When a free-standing (101) slab of tetragonal (P42/nmc) Hf0.5Zr0.5O2 with 5 cation layers (indexed on a 3.6 × 3.6 × 5.2 Å cell, Hf and Zr in alternate planes, with 2 × (O replaced by NH) on each face per 45 Å² cell) is calculated with r2SCAN+rVV10 (remark: not checked against measurements; sensitive to the arrangement of H), the change from the bulk in the spacing between cation layers 1 and 2 (counted from the face with the higher vacuum level) is -1.4 %, the change from the bulk in the spacing between cation layers 2 and 3 (counted from the face with the higher vacuum level) is -0.3 %, the change from the bulk in the spacing between cation layers 3 and 4 (counted from the face with the higher vacuum level) is -0.3 % and the change from the bulk in the spacing between cation layers 4 and 5 (counted from the face with the higher vacuum level) is -1.4 %. When a free-standing HfO2 slab (parent phase: polar orthorhombic Pca21, orientation: (001), cation layers: 6) (polar axis c, with 1 HCl taken up on each face per 26 Å² cell, faces named by its polarization as cut) is calculated with r2SCAN+rVV10 (remark: not checked against measurements; the film left that phase as it relaxed, and what it became depends on the search), the change from the bulk in the spacing between cation layers 1 and 2 (counted from the polarization's positive face) is 3.3 %, the change from the bulk in the spacing between cation layers 2 and 3 (counted from the polarization's positive face) is 2.8 %, the change from the bulk in the spacing between cation layers 3 and 4 (counted from the polarization's positive face) is 2.7 %, the change from the bulk in the spacing between cation layers 4 and 5 (counted from the polarization's positive face) is 2.5 % and the change from the bulk in the spacing between cation layers 5 and 6 (counted from the polarization's positive face) is 1.0 %.